Simulation summary

| Formula | Case | Method | Remark | Result |
|---|---|---|---|---|
| amorphous HfO<sub>2</sub> with one added Ti atom | q = +4 e, averaged over the simulation cells | r²SCAN+rVV10 on r²SCAN geometries | not checked against measurements; a learned potential made the glass; a saddle is unconfirmed; a lower path may be missing; may be too low, as a lower state was found | energy barrier to migrate 10 Å from the most stable site 3.86 eV |
| surface reaction MoO(OH)Cl<sub>2</sub>* + H* → MoOCl<sub>2</sub>* + H<sub>2</sub>O* on the Si-terminated Mo<sub>5</sub>Si<sub>3</sub>(110) surface | - | RPBE//rev-vdW-DF2 | this method puts whole depositions too far uphill; a bond is so stretched that an adsorbate may be little more than its pieces | reaction energy with each species adsorbed separately 0.99 eV |